Simulation summary

With HSE06 on r2SCAN geometries, we obtain for an In atom (with a share of the trapped electrons; neighbours O at 2.10, 2.14, 2.25 and 2.41 Å; nearest metal Ga at 2.60 Å; 4.86 Å from the defect) at interstitial H (charge -1; as a hydroxyl; nearest metals Ga at 2.5 Å, In at 2.5 Å, Ga at 2.6 Å, Ga at 3.0 Å and Ga at 3.0 Å) in amorphous indium gallium zinc oxide with an atomic ratio of In:Ga:Zn = 2:3:1 (remark: such values missed their lab check, which had only other elements; a learned potential made the glass; it may ionize in a larger cell; metals trap two of the electrons, and in HSE06 such forms are almost never as stable as charge +1) a quadrupole coupling C_Q of ¹¹⁵In of -348 MHz and a field-gradient asymmetry η of 0.06.

With HSE06 on r2SCAN+rVV10 geometries, we obtain for a free-standing (110) film of 8 cation layers cut from monoclinic (P21/c) Hf0.5Zr0.5O2 (Hf and Zr in alternate planes, at -1.5% biaxial strain, bare) (remark: this method missed its lab check; the k-mesh can miss a band edge) an ionisation energy (from the bulk band edge, face with the higher vacuum level) of 6.93 eV and an ionisation energy (from the bulk band edge, face with the lower vacuum level) of 6.90 eV.

Calculations on the model's 2 Si atoms bonded to two Si, one Ge and one N in the Si0.75Ge0.25 in a stack of nitrided SiO2 on Si0.75Ge0.25(110) strained to Si with PBEsol on HSE06 geometries (remark: atoms' shifts narrowly missed their lab check; one small model of the interface; the frozen core made Si's shifts 12% too large in test molecules) yield a mean initial-state Si 2p binding-energy shift (relative to the mean line inside the Si0.75Ge0.25) of 0.38 eV, a lowest initial-state Si 2p binding-energy shift (relative to the mean line inside the Si0.75Ge0.25) of 0.01 eV and a highest initial-state Si 2p binding-energy shift (relative to the mean line inside the Si0.75Ge0.25) of 0.74 eV.

With harmonic transition-state theory on optB88-vdW//rev-vdW-DF2, we obtain for chlorine transfer from adsorbed Al(N(CH₃)₂)Cl to the Al/Rh-terminated RhAl(110) surface leaving adsorbed Al(N(CH₃)₂) (remark: the same calculation in rev-vdW-DF2 missed its lab check on barriers) a log10 of the forward rate constant in s⁻¹ (200 °C) of 6.2, a log10 of the forward rate constant in s⁻¹ (300 °C) of 7.6, a log10 of the forward rate constant in s⁻¹ (400 °C) of 8.5 and a log10 of the backward rate constant in s⁻¹ (300 °C, per site at unit coverages) of 11.2.

With RPBE//r2SCAN+rVV10, we obtain for the etch step (*Si)2(*SiH)Si(OH) + HF(g) → (*Si)2(*SiH)SiF + H2O(g) (HF replacing OH) on OH,H-co-terminated Si(100)-(2×1), one OH and one H per dimer, with same-side placement of every OH in the row (1.18 nm² supercell) (remark: not checked against measurements) an adsorption energy before reaction (negative if bound) of -0.44 eV, a reaction energy (from the separated reactants to the separated products) of -0.39 eV, a reaction energy (from the separated reactants to the adsorbed products, before desorption) of -0.41 eV and a desorption energy of the gaseous product of 0.02 eV.

With r2SCAN+rVV10, we obtain for a free-standing (0001) film of 10 cation layers cut from layered hexagonal (P63/mmc) ZnO (orientation given in the axes of a 3.4 × 3.4 × 4.4 Å cell, both faces clean) (remark: not checked against measurements) a mean bond length of O bound to 4 cations (at the surface) of 2.04 Å and a mean Bader charge of O bound to 4 cations (at the surface) of -1.26 e.

Calculations on the post-abstraction complex for ReCl₅ + SiH₃ → ReCl₄ + SiH₃Cl (gas phase) (spin multiplicity 4) with ωB97X-D3(BJ) yield a Re-Cl distance (bond that the reaction breaks) of 2.55 Å, a Re-Cl Mayer bond order (bond that the reaction breaks) of 0.40, a Si-Cl distance (bond that the reaction forms) of 2.12 Å and a Si-Cl Mayer bond order (bond that the reaction forms) of 0.90.

Calculations on a pair of neutral N and Zn atoms in vacuum (lowest electronic state found, unrestricted calculation) with scalar-relativistic r2SCAN yield an expectation value of S² (0.4 Å apart) of 0.76, an expectation value of S² (0.45 Å apart) of 0.76, an expectation value of S² (0.5 Å apart) of 0.76, an expectation value of S² (0.6 Å apart) of 0.76, an expectation value of S² (0.7 Å apart) of 0.76 and an expectation value of S² (0.8 Å apart) of 0.76.

Calculations on the aqueous cleavage of the Si-O bond of Si(OH)-O at a corner of the cage Si4O6, whose other corners bear H (a cluster model of SiO2) by OH⁻ (3 additional explicit H₂O, etchant at 1 mol L⁻¹, alternative pathway (associative) rather than the lowest found) with r2SCAN-D4/SMD//B3LYP-D4 (remark: this method missed its lab check) yield a Gibbs energy barrier at 25 °C (largest rise from the reactants or any minimum reached first) of 60.1 kJ/mol.

Calculations on the process BiI(g) + e⁻ → Bi⁺(g) + I(g) + 2e⁻ with ωB97M-V//ωB97X-D3(BJ) (remark: not checked against measurements; an atom's spin-orbit lowering may be too small) yield a thermochemical threshold energy at 0 K of 9.28 eV.

With harmonic transition-state theory on RPBE//rev-vdW-DF2, we obtain for the reaction SiH2OC(CF3)(CHC(CF3)(O))* → SiHOC(CF3)(CHC(CF3)(O))* + H* on Rh(111) (remark: no saddle, as the path falls straight to the products; a reactant or product has no intact minimum; further bonds break past the saddle) a log10 of the backward rate constant in s⁻¹ (300 °C, per site at unit coverages) of 11.4.

Calculations on the dissociative attachment process e + SiF₂(NH₂) → F⁻ + SiF(NH₂) in the gas phase with r2SCAN-D4//ωB97X-D3(BJ) (remark: not checked against measurements) yield a thermochemical threshold energy at 0 K of 1.50 eV.

With PBE0-D3(BJ)//ωB97X-D3(BJ), we obtain for gaseous Sb(SiMe3)2 (name: bis(trimethylsilyl)antimony) (remark: not checked against measurements; a ground state's spin is unsure) an adiabatic ionization energy of 7.08 eV.

With PBEsol on rescaled r2SCAN geometries, we obtain for a suspended (110)-oriented film, 0.44 nm in thickness, of Ag (No. 225) (3-monolayer film, J ∥ [001], 300 K) (remark: not checked against measurements) a ballistic conductance per width of 5.26 G₀/nm, a ballistic conductance per cross-sectional area of 0.948 ×10¹⁵ S/m², a ratio to the bulk's ballistic conductance per area of 1.09 and a ratio to the bulk's conductivity (at the same constant relaxation time) of 0.944.

Calculations on a Zn atom (neighbours O at 1.81, 1.86 and 1.98 Å; nearest metal Zn at 2.86 Å; 2.28 Å from the defect) at an O vacancy (charge +2; the missing O was bonded to 1 In and 3 Zn; nearest metals Zn at 2.0 Å, Zn at 2.0 Å, Zn at 2.3 Å, In at 2.7 Å and In at 3.3 Å) in amorphous ternary oxide containing indium and zinc in a mole ratio of 2 to 1 with HSE06 ΔSCF on r2SCAN geometries (remark: not checked against measurements; a learned potential made the glass; without the cell's charged background, about 0.2 eV higher per unit of positive charge) yield a core-level Zn 2p binding-energy shift (relative to its element's mean in the defect-free film) of 0.75 eV.

Calculations on an O atom (bonded to 2 Ga and 1 Zn; 2.75 Å from the defect) at an O vacancy (charge 0; the missing O was bonded to 1 In, 2 Ga and 1 Zn; nearest metals Ga at 1.6 Å, In at 1.7 Å, Ga at 2.5 Å, Zn at 2.6 Å and In at 3.8 Å) in amorphous In-Ga-Zn oxide (In:Ga:Zn = 1:2:1) with HSE06 on r2SCAN geometries (remark: such values missed their lab check; a learned potential made the glass) yield a quadrupole coupling C_Q of ¹⁷O of 5.06 MHz.